Formula & Space group & Theory & Remark & Bulk modulus [GPa] \\
\hline
Al$_{2}$PSb & Cm, monoclinic & SevenNet-l3i5 (machine-learned potential) & - & 59 \\
In$_{3}$PbAl$_{8}$ & P$\bar{3}$m1, trigonal & MACE-MPA-0 (machine-learned potential) & doubtful: it relaxed to a cell whose proportions differ from the given one's by over 8% & 51 \\
ZrTaC$_{2}$ & P4/mmm, tetragonal & PET-OMAD-S (machine-learned potential) & - & 262 \\
MnCoPt$_{3}$Ni$_{3}$ & P4mm, tetragonal & MACE-MPA-0 (machine-learned potential) & - & 207 \\
CoAuInBi & Pmn21 & PET-OMat-S (machine-learned potential) & doubtful: it relaxed to a cell whose proportions differ from the given one's by over 8% & 74 \\
MgCdZn$_{6}$O$_{8}$ & Cm, monoclinic & SevenNet-0 (machine-learned potential) & - & 125 \\
FeCoPdNi & Pmmm, orthorhombic & EAM (force field) & - & 155 \\
Al$_{2}$Ga$_{2}$SbAs$_{3}$ & Cmm2, orthorhombic & PBEsol & - & 65 \\
Sb$_{4}$As$_{2}$PNF$_{2}$ & Cm, monoclinic & PET-MAD-S 1.6 (machine-learned potential) & - & 18 \\
Mg2Ag & I4/mmm & PBEsol & - & 54 \\
SnSi$_{2}$HfO$_{8}$ & Pmmm, orthorhombic & MACE-MPA-0 (machine-learned potential) & - & 227 \\
ordered K$_{0.5}$Rb$_{1.5}$NiO$_2$ & Amm2, orthorhombic & PBE & - & 25 \\
NbWGe$_{2}$Si$_{2}$ & Cm, monoclinic & PET-OMAD-S (machine-learned potential) & - & 173 \\
CoCu & P$\bar{6}$m2, hexagonal & PBEsol & - & 195 \\
Ti2SiGe & P-6m2 & PBEsol & - & 117 \\
Ni4InSb & P-6m2 & PET-OMat-S (machine-learned potential) & - & 144 \\